{"formula": "Ag3PSe4", "sg": "Pmn21", "case": "Au substituting for P, 1 in 4", "xc": "HSE06", "substitution energy E_sub [eV]": 2.9}
{"formula": "Pt5Ag4", "sg": "I4/mmm, tetragonal", "xc": "r2SCAN", "formation energy per atom [eV per atom]": 0.0}
{"formula": "β-MoSi2", "sg": "P6222", "case": "Sn substituting for Si, 16.7% Sn", "xc": "HISS", "calculated largest energy gap near the Fermi level [eV]": 0.495, "calculated occupied-unoccupied gap [eV]": 0.495}
{"formula": "CsMnAs", "sg": "P4/nmm", "case": "Al substituting for Mn, 1 in 8", "xc": "PBEsol", "maximum atom-resolved spin moment [Bohr magnetons]": 3.500}
{"formula": "Pb3Sn3Se2Te4", "sg": "Cm, monoclinic", "xc": "r2SCAN", "remark": "doubtful: the k-mesh, or the interpolation on it, may be too coarse", "lattice parameter a [Å]": 15.16, "unit-cell edge length b [Å]": 4.472, "c-axis lattice parameter [Å]": 12.97}
{"formula": "MgPb2S3", "sg": "Immm, orthorhombic", "xc": "HSE06", "calculated minimum direct energy gap [eV]": 1.889}
{"formula": "(11-20) PtPdSi4 surface", "sg": "R-3m, rhombohedral", "case": "6.1 Å film", "xc": "PBEsol", "WF [eV]": 5.1}
{"formula": "MgCdHf2Pt3", "sg": "Pm, monoclinic", "xc": "r2SCAN", "D(E) averaged from about 0.4 eV below to about 0.4 eV above E_F [states/eV per atom]": 0.365, "ΔE_mix vs. R3m Mg2Hf2Pt3 and R3m Cd2Hf2Pt3 [meV/atom]": -2.896}
{"formula": "baddeleyite-type TiO2", "case": "Mg_Ti center, 1 in 8", "xc": "EV93", "remark": "doubtful: the moment doesn't fit the electron count, so bands are partly filled on this k-mesh", "M_tot per cell [Bohr magnetons]": 1.29, "maximum atom-resolved spin moment [Bohr magnetons]": 0.524}
{"formula": "Cu2ZnSiS4", "sg": "Pmn21", "xc": "DD-PBE0", "calculated largest energy gap near the Fermi level [eV]": 2.551, "calculated occupied-unoccupied gap [eV]": 2.551, "lab value": "band gap = 3.04 eV (orthorhombic, wurtzite-derived)"}
{"formula": "AgBC4N4", "sg": "P-43m, cubic", "case": "Te_B center, 1 in 4", "xc": "PBEsol", "substitution energy E_sub [eV]": 5.9}
{"formula": "La3Zn2Al", "sg": "P4/mmm", "case": "(110) surface, 5.2 Å film", "xc": "r2SCAN", "remark": "doubtful", "D(E) averaged from about 0.2 eV below to about 0.2 eV above E_F [states/eV per atom]": 0.861}
{"formula": "V5W4", "sg": "P-3m1, trigonal", "case": "Mo_W center (next to 8 V), 1 in 16", "xc": "BEEF-vdW", "remark": "doubtful: it includes the strain energy of another functional's geometry", "substitution energy E_sub [eV]": -0.1}
{"formula": "Ta3Nb4Co6", "sg": "R-3m", "xc": "PET-OMat-S (machine-learned potential)", "C44 [GPa]": 66.34, "Poisson's ratio ν_H in the Hill approximation": 0.309, "longitudinal wave speed c_L in a polycrystal [km/s]": 5.255, "speed of sound (shear waves, polycrystal) [km/s]": 2.760, "Debye temperature from elastic constants [K]": 377.8}
{"formula": "Ag3Cu", "sg": "P4/nmm, tetragonal", "xc": "EAM (force field)", "C44 [GPa]": 52.02, "Poisson's ratio ν_H in the Hill approximation": 0.368, "longitudinal wave speed c_L in a polycrystal [km/s]": 3.943, "speed of sound (shear waves, polycrystal) [km/s]": 1.804, "Debye temperature from elastic constants [K]": 241.5}
{"formula": "TiCu2Al", "sg": "P4mm, tetragonal", "case": "Hf_Ti center (site 2 of 3), 1 in 12", "xc": "r2SCAN+SOC", "remark": "doubtful: it includes the strain energy of another functional's geometry", "substitution energy E_sub [eV]": 0.1}
{"formula": "(10-10) Ca2Cu3Zn surface", "sg": "P63/mmc, hexagonal", "case": "4.6 Å film", "xc": "r2SCAN+rVV10", "surface energy σ [J m⁻²]": 0.9}
{"formula": "In2Al2AsSb3", "sg": "P3m1", "case": "(11-20) surface, 6.6 Å film", "xc": "r2SCAN", "calculated minimum direct energy gap [eV]": 0.893}
{"formula": "Hf5ZrFeAs2", "sg": "Amm2, orthorhombic", "xc": "r2SCAN", "mean atomic volume [Å³/atom]": 19}
{"formula": "Pt5Se6Te4", "sg": "P-3m1, trigonal", "case": "As_Te center (site 2 of 2), 1 in 12", "xc": "rVV10", "D(E) averaged from about 0.4 eV below to about 0.4 eV above E_F [states/eV per atom]": 0.379}
{"formula": "La12AlSn3", "sg": "P4/mmm, tetragonal", "case": "neutral Sn_i center, 32-atom cell, from the pure elements", "xc": "MACE-MPA-0 (machine-learned potential)", "defect formation energy [eV]": 1.0}
{"formula": "RbCuF3", "case": "(100) film, about 12 Å thick, with H for the outermost F", "xc": "PBEsol", "D(E) averaged from about 0.2 eV below to about 0.2 eV above E_F [states/eV per atom]": 0.247}
{"formula": "Sr2RuTlO6", "sg": "C2/m", "xc": "r2SCAN+rVV10", "remark": "not the ground state", "maximum atom-resolved spin moment [Bohr magnetons]": 1.788}
{"formula": "(010) CrPdAs surface", "sg": "Pnma, orthorhombic", "case": "7.5 Å film", "xc": "PBEsol+DMFT", "long-time d-shell moment in the paramagnet (maximum over sites) [Bohr magnetons]": 4.252, "maximum instantaneous local moment of a d shell [Bohr magnetons]": 4.353}
{"formula": "Ta8Zn", "sg": "I4/mmm, tetragonal", "xc": "r2SCAN", "D(E) averaged from about 0.2 eV below to about 0.2 eV above E_F [states/eV per atom]": 0.856}
{"formula": "Ta5W5Mo2", "sg": "C2/m", "case": "neutral Ta vacancy (next to 2 Mo, 6 Ta and 6 W), 36-atom cell, from the pure elements", "xc": "r2SCAN-L", "remark": "doubtful: it includes the strain energy of another functional's geometry", "defect formation energy [eV]": 4.0}
{"formula": "BeCd4Te5", "sg": "I-4, tetragonal", "case": "Se_Te center (next to 4 Cd), 1 in 20", "xc": "PBEsol", "substitution energy E_sub [eV]": -0.4}
{"formula": "W2SSe3", "sg": "P3m1, trigonal", "case": "Cr_W center (site 4 of 4), 1 in 12", "xc": "r2SCAN", "remark": "doubtful: it includes the strain energy of another functional's geometry", "substitution energy E_sub [eV]": 0.7}
{"formula": "In3GaN2As2", "sg": "Amm2", "case": "neutral In vacancy (site 1 of 2), 32-atom cell", "xc": "r2SCAN", "D(E) averaged from about 0.4 eV below to about 0.4 eV above E_F [states/eV per atom]": 0.279}
{"formula": "HfN", "sg": "P63/mmc, hexagonal", "xc": "r2SCAN-L", "D(E) averaged from about 0.4 eV below to about 0.4 eV above E_F [states/eV per atom]": 0.246}
{"formula": "Li2RaSiS4", "sg": "I-42m, tetragonal", "xc": "r2SCAN", "calculated E_gap [eV]": 3.3}
{"formula": "(100) SrLaGaO4 surface", "sg": "I4mm, tetragonal", "case": "3.8 Å film", "xc": "PBEsol", "surface energy σ [J m⁻²]": 0.9}